Simulation summary

When LaMgInBi<sub>3</sub> (space group No. 11) is calculated with r2SCAN+rVV10, the unscreened free-carrier plasma energy ħω_p is 3.32 eV, the smallest eigenvalue of the unscreened plasma frequency tensor is 1.34 eV, the lowest plasmon frequency is 11.28 eV, the solar absorptance at zero transmittance is 46 %, the luminous transmittance T<sub>lum</sub> for a 10 nm thin film is 18 % and the width of the hyperbolic frequency range is 0.63 eV.
We ran r2SCAN+U on Ce<sub>3</sub>PuO<sub>4</sub>Cl<sub>4</sub> (space group No. 99) and found that its atomic volume is 19.0 Å3/atom.
We ran r2SCAN on HfIrGa (space group No. 62) and found that its 5d-projected electron count per Hf site in the occupied bands is 2.9, its occupied Hf 5d band center relative to the Fermi level is -3.06 eV, its 5d-projected electron count per Ir site in the occupied bands is 8.0, its occupied Ir 5d band center relative to the Fermi level is -3.33 eV, its 4s-projected electron count per Ga site in the occupied bands is 1.1 and its occupied Ga 4s band center relative to the Fermi level is -7.58 eV.
We ran r2SCAN+rVV10 on C19H30I2N5Rh (space group P1) and found that its 2p-projected electron count per C site in the occupied bands is 2.9, its DOS-weighted average of E − E<sub>VBM</sub> over occupied C 2p states is -5.29 eV, its 5p-projected electron count per I site in the occupied bands is 5.6 and its DOS-weighted average of E − E<sub>VBM</sub> over occupied I 5p states is -0.69 eV.
When ordered Y<sub>2</sub>BiAs<sub>0.5</sub>P<sub>0.5</sub> (space group No. 10) is calculated with r2SCAN+rVV10, the incompressibility is 73 GPa.
We ran r2SCAN+rVV10 shifted to the HSE06 gap on CsTlCaBr<sub>6</sub> (space group No. 149) and found that its lowest photon energy with direct absorption coefficient α<sub>dir</sub> ≥ 1 μm⁻¹ is 2.94 eV, its calculated excess of the optical onset over the energy gap is 0.11 eV, its lowest photon energy with direct absorption coefficient α<sub>dir</sub> ≥ 10 μm⁻¹ is 3.12 eV, its linear absorption coefficient (direct transitions, 589 nm) is 0.00 per μm and its η<sub>max</sub> of an ideal 0.5 μm thick solar cell (direct transitions only) is 5.6 %.
We ran r2SCAN+U on K<sub>2</sub>NiZr<sub>2</sub>F<sub>12</sub>·6H<sub>2</sub>O (space group No. 14) and found that its CBM effective mass is 43.00 m₀.
We ran r2SCAN on LiAcOTe (space group No. 129) and found that its splitting of the top two valence bands is 0.00 eV.